ferroelectric orthorhombic hafnium oxide, substitutional Ta impurity at the Hf site, charge -1, spin 1, about C1 symmetry, nucleus: O with 3 Hf at 2.14 to 2.20 Å and 1 Ta at 2.17 Å, 2.17 Å from the atom with the most spin by r2SCAN on HSE06 geometries (remark: the electron may be partly the host's own; in a test radical the isotropic part was over 25% off the all-electron value) -> a_iso(¹⁷O) -1.59 MHz, ¹⁷O dipolar hyperfine coupling T (A∥ = a_iso + 2T) 1.18 MHz
C-type yttrium oxide, substitutional Si impurity at the Y site paired with a substitutional N impurity at the O site, charge -1, spin 1/2, on the Y site with 6 O at a mean 2.28 Å, about C1 symmetry, nucleus: O with 4 Y at 2.21 to 2.30 Å, 4.17 Å from the atom with the most spin by DD-PBE0 on HSE06 geometries (remark: this charge is never the stable one) -> a_iso(¹⁷O) -14.2 MHz, ¹⁷O dipolar hyperfine coupling T (A∥ = a_iso + 2T) -2.62 MHz, Voronoi spin population of the atom 0.059 electrons
alpha-quartz SiO2 [P3221], C on Si's site next to Zr on Si's site, charge +1, spin 1/2, about C1 symmetry, nucleus: O with 2 Si at 1.60 to 1.63 Å, 2.52 Å from the atom with the most spin by PBEsol on HSE06 geometries -> a_iso(¹⁷O) -1.00 MHz, ¹⁷O dipolar hyperfine coupling T (A∥ = a_iso + 2T) -19.5 MHz, ¹⁷O NQCC -4.26 MHz, Voronoi spin population of the atom 0.116 electrons
sapphire (alumina), substitutional Hg impurity at the Al site, charge 0, spin 1/2, about C1 symmetry, nucleus: O with 3 Al at 1.83 to 1.98 Å and 1 Hg at 2.05 Å, 4.13 Å from the atom with the most spin by PBEsol on HSE06 geometries -> a_iso(¹⁷O) -28.2 MHz, ¹⁷O dipolar hyperfine coupling T (A∥ = a_iso + 2T) -32.1 MHz, ¹⁷O NQCC -4.99 MHz, Voronoi spin population of the atom 0.188 electrons
tetragonal strontium titanate, substitutional Ir impurity at the Ti site, charge +1, spin 1, about C1 symmetry, nucleus: O with 1 Ir at 1.88 Å, 1 Ti at 2.13 Å and 2 Sr at 2.68 to 2.69 Å, 1.88 Å from the atom with the most spin by PBEsol on HSE06 geometries (remark: some of the distortion may be the host's own) -> a_iso(¹⁷O) -3.88 MHz, ¹⁷O dipolar hyperfine coupling T (A∥ = a_iso + 2T) 10.7 MHz, ¹⁷O NQCC -3.52 MHz, Voronoi spin population of the atom 0.281 electrons
zircon-type hafnium silicate, substitutional Y impurity at the Hf site paired with a substitutional Y impurity at the Hf site, charge 0, spin 1, about C2h symmetry, nucleus: O with 1 Si at 1.61 Å, 1 Y at 2.20 Å and 1 Hf at 2.23 Å, 2.91 Å from the atom with the most spin, mean of 4 alike by r2SCAN on HSE06 geometries (remark: in a test radical the isotropic part was over 25% off the all-electron value) -> a_iso(¹⁷O) -3.48 MHz, ¹⁷O dipolar hyperfine coupling T (A∥ = a_iso + 2T) -3.73 MHz
monoclinic zirconia, vacant O site paired with a substitutional Ca impurity at the Zr site, charge +1, spin 1/2, on the O site with 3 Zr at a mean 2.09 Å, about C1 symmetry, nucleus: O with 3 Zr at 2.05 to 2.22 Å, 2.53 Å from the atom with the most spin by hybrid DFT (HSE06) (remark: this charge is never the stable one) -> a_iso(¹⁷O) -19.4 MHz, ¹⁷O dipolar hyperfine coupling T (A∥ = a_iso + 2T) -16.3 MHz, ¹⁷O NQCC -1.82 MHz, ηQ 0.72, Voronoi spin population of the atom 0.095 electrons, local s-channel spin population (PAW-sphere projection) 0.003 electrons
IGZO [P2/m, no. 10], F interstitial defect paired with a substitutional W impurity at the In site, Ga and Zn ordered in rows, charge +1, spin 1/2, on the In site with 6 O at a mean 2.19 Å, about Cs symmetry, nucleus: O with 1 Zn at 2.05 Å, 1 W at 2.08 Å and 2 In at 2.13 to 2.19 Å, 2.08 Å from the atom with the most spin, mean of 2 alike by PBEsol on HSE06 geometries (remark: sensitive to the k-mesh) -> a_iso(¹⁷O) -7.21 MHz, ¹⁷O dipolar hyperfine coupling T (A∥ = a_iso + 2T) -2.99 MHz, ¹⁷O NQCC -0.55 MHz, Voronoi spin population of the atom 0.038 electrons
magnesium oxide, vacant Mg site paired with a substitutional N impurity at the O site, charge +1, spin 1, about Cs symmetry, nucleus: O with 6 Mg at 2.09 to 2.18 Å, 2.81 Å from the atom with the most spin, mean of 2 alike by DD-PBE0 on HSE06 geometries -> a_iso(¹⁷O) -1.06 MHz, ¹⁷O dipolar hyperfine coupling T (A∥ = a_iso + 2T) -1.67 MHz, ¹⁷O NQCC 0.56 MHz, Voronoi spin population of the atom 0.016 electrons
tetragonal germanium dioxide, substitutional Pd impurity at the Ge site, charge -1, spin 1/2, about C2h symmetry, nucleus: O with 2 Ge at 1.84 to 1.87 Å and 1 Pd at 1.97 Å, 1.97 Å from the atom with the most spin, mean of 2 alike by PBEsol on HSE06 geometries -> a_iso(¹⁷O) -18.4 MHz, ¹⁷O dipolar hyperfine coupling T (A∥ = a_iso + 2T) -2.78 MHz, ¹⁷O NQCC 8.92 MHz, Voronoi spin population of the atom 0.013 electrons
hexagonal lanthanum oxide [P-3m1, no. 164], vacant La site paired with a substitutional Hf impurity at the La site, charge -1, spin 1/2, about C1 symmetry, nucleus: O with 1 O at 2.20 Å and 5 La at 2.50 to 2.86 Å, with the most spin by hybrid DFT (HSE06) (remark: this charge is never the stable one; not fully relaxed) -> a_iso(¹⁷O) -88.5 MHz, ¹⁷O dipolar hyperfine coupling T (A∥ = a_iso + 2T) -82.0 MHz, ¹⁷O NQCC -8.10 MHz, ηQ 0.11, Voronoi spin population of the atom 0.525 electrons, local s-channel spin population (PAW-sphere projection) 0.014 electrons
wurtzite ZnO [P63mc], N on O's site next to Na on Zn's site, charge +2, spin 1, about C1 symmetry, nucleus: O with 4 Zn at 1.92 to 1.98 Å, 2.96 Å from the atom with the most spin by r2SCAN on HSE06 geometries (remark: in a test radical the isotropic part was over 25% off the all-electron value) -> a_iso(¹⁷O) -3.77 MHz, ¹⁷O dipolar hyperfine coupling T (A∥ = a_iso + 2T) -1.75 MHz
ordered Hf0.5Zr0.5O2 [Pc, no. 7], substitutional W impurity at the Hf site, polar orthorhombic phase, Hf and Zr in alternate (001) planes, charge 0, spin 1, about C1 symmetry, nucleus: O with 1 Hf at 2.05 Å, 1 W at 2.12 Å and 1 Zr at 2.13 Å, 2.12 Å from the atom with the most spin by PBEsol on HSE06 geometries -> a_iso(¹⁷O) 0.88 MHz, ¹⁷O dipolar hyperfine coupling T (A∥ = a_iso + 2T) 1.68 MHz, ¹⁷O NQCC 2.16 MHz, Voronoi spin population of the atom 0.063 electrons
anatase titanium dioxide [I41/amd, no. 141], substitutional Cr impurity at the Ti site, charge +1, spin 1/2, about Cs symmetry, nucleus: O with 3 Ti at 1.92 to 2.00 Å, 4.1 Å from the atom with the most spin, mean of 2 alike by r2SCAN on HSE06 geometries (remark: in a test radical the isotropic part was over 25% off the all-electron value) -> a_iso(¹⁷O) 0.67 MHz, ¹⁷O dipolar hyperfine coupling T (A∥ = a_iso + 2T) 0.44 MHz
β-Ga2O3 [C2/m], F on O's site next to Mg on Ga's site, charge +1, spin 1/2, on the O site with 3 Ga at a mean 1.91 Å and the Ga site with 6 O at a mean 2.00 Å, about C1 symmetry, nucleus: O with 2 Ga at 1.82 Å and 1 Mg at 1.96 Å, 2.84 Å from the atom with the most spin by PBEsol on HSE06 geometries -> a_iso(¹⁷O) -5.41 MHz, ¹⁷O dipolar hyperfine coupling T (A∥ = a_iso + 2T) -13.5 MHz, ¹⁷O NQCC 4.38 MHz, Voronoi spin population of the atom 0.087 electrons